First-principles data

[r2SCAN] tetragonal La3Co2B2N3 (I4/mmm, No. 139): N_5d(EF) of La in states/(eV·La atom) = 0.21, N_4f(EF) of La in states/(eV·La atom) = 0.028, N_3d(EF) of Co in states/(eV·Co atom) = 0.42, N_2p(EF) of B in states/(eV·B atom) = 0.22, N_2p(EF) of N in states/(eV·N atom) = 0.051